Calculated properties

third intermediate in the aqueous cleavage of the Si-N bond of Si(OH)3-NH2 (a cluster model of silicon nitride) by OH⁻, 1 further explicit water, etchant at 1 mol/L, associative path; at this point: adduct; B3LYP-D4/C-PCM; Si(central)–N(leaving) bond length: 2.096 angstrom
NiAl [Pm-3m], randomly placed Ni atoms on Al sites, 11.8 per 100 lattice sites, or 24% of the Al sites; LDA on PBEsol geometries (remark: a cell changed shape, which a film might not allow); electronic density of states at the Fermi energy, N(EF): 0.60 states/(eV atom)
amorphous In-Zn mixed oxide with a molar In-to-Zn ratio of 1:3, O atom (neighbours Zn at 1.96 Å (which has 4 O), Zn at 2.05 Å (4 O), In at 2.07 Å (5 O), Zn at 2.36 Å (5 O), Zn at 2.44 Å (5 O)), sample 2, generated by quenching, no defect introduced, smeared by 1 eV, energy axis anchored to the peak position measured for ZnO; LAK with a full core hole on r²SCAN geometries (remark: not checked against measurements; a learned potential made the glass); O K-edge σ_abs at peak 1 of 3: 0.88 Mb; O K-edge XAS peak cross-section (peak 2 of 3): 0.39 Mb; O K-edge XAS peak height (absolute cross section, 3rd of 3 peaks): 0.39 Mb
zirconium boride ZrB2 [P6/mmm], Ru_Zr defect; r²SCAN (remark: not checked against measurements; may not be converged with the cell's size); E_sol(Ru), μ_Ru = E_bulk(Ru), μ_Zr = E_bulk(Zr): 4.62 eV
GaN with 33.3% cation-site In doping in the layered-hexagonal (h-BN-type) phase, layers held planar, film constrained in plane to the (0001) net of the wurtzite phase, equibiaxial strain +2%, alloy modeled by one Ga32In16N48 SQS; r²SCAN (remark: not checked against measurements); cell length a: 3.370 angstrom; cell length c: 5.087 angstrom
polar orthorhombic (Pca21) Hf0.5Zr0.5O2, (001) film at +1% biaxial strain, one quasi-random Hf16Zr16O64 cell; r²SCAN+rVV10 (remark: not checked against measurements); computed band gap: 4.57 eV
chlorine-terminated Si(001)-2×1 surface, reaction AsH3(g) + Cl* → AsH2* + HCl(g) (exchange with a surface group; the two bonds swap partners) at a surface Si atom, simulation box cross-sectional area: 2.36 nm2; HSE06-D3(BJ)//r²SCAN+rVV10 with a CCSD(T) cluster correction (remark: not checked against measurements; includes a rearrangement after desorption); volatile by-product desorption energy: -0.20 eV
zero-bias junction of w-Al0.67Sc0.33N(0001) with Si-terminated NiSi2(111) on both sides, 8 cation planes thick, ordered alloy with zigzag chains of the rarer cation, fluorite-type NiSi2 strained to fit the film, abrupt single-domain model, polarized from bottom to top, with one N moved from the film's outermost layer into the electrode at the bottom interface, one per 83 Å², neutral cell, planes counted from the interface that the polarization points away from; r²SCAN+rVV10 (remark: not checked against measurements; an electrode reconstructed; the defect is spread over several sites); DOS(EF) of cation plane 7: 0.0036 per eV per cation; DOS(EF) of cation plane 8: 0.020 per eV per cation
a-Si2N2O with NH2, OH and NH surface densities of 1.7, 3.4 and 3.4 nm⁻², reaction O-H* + PH2(tBu) → O-PH(tBu)* + H2 (PH2(tBu) = (tert-butyl)phosphine), A = 1.18 nm², P = 10 Pa; transition-state theory on r²SCAN+rVV10 (remark: this method missed its lab check on sticking probabilities; its edge-sharing tetrahedra may be unusually reactive; one patch of a glass that a learned potential made; the slab has a lower form; with estimated vibrations); log₁₀ of the Arrhenius prefactor for the surface reaction starting from the adsorbed state, in s⁻¹, at 250 °C: 11.5; log10 of the first-order rate constant for reaction of the adsorbed species, in s⁻¹, at 250 °C: -12.1
4H-SiC [P63mc], Sn_C defect, 4H phase, 1×10^20 cm^-3 neutral defects on hexagonal C sites, relaxation time approximation at 300 K; r²SCAN + T-matrix and Boltzmann transport (remark: this method missed its lab check); cut-off frequency below which phonon modes account for 50% of the lattice heat conduction: 2.6 THz; phonon mean free path Λ corresponding to a normalized cumulative thermal conductivity of 50%: 810 nm
MgGa2 intermetallic [Pbam], r2SCAN-optimized geometry with lattice parameters c < a < b; r²SCAN + spin-orbit coupling; average Fermi velocity: 8.41 ×10⁵ m/s
CH3CH2CHC adsorbed on N/Ti-terminated TiN(100); optB88-vdW//rev-vdW-DF2 (remark: the same calculation in rev-vdW-DF2 missed its lab check); formation energy w.r.t. CH4(g) + H2(g): 4.25 eV